Simulation summary

Q: What does r²SCAN give for an O atom (bonded to 2 In and 1 Zn; 2.88 Å from the defect) at interstitial H (charge -1; as H on metal; nearest metals Zn at 1.7 Å, Zn at 1.7 Å, Zn at 2.6 Å, Zn at 2.8 Å and Zn at 3.3 Å) in amorphous InGaZnO$_4$ (remark: such values missed their lab check; a learned potential made the glass; usually not the lowest form at this charge; includes a lasting rearrangement of the glass)?
A: The nuclear quadrupole coupling constant C_Q of ¹⁷O is 5.40 MHz and the EFG asymmetry parameter η is 0.19.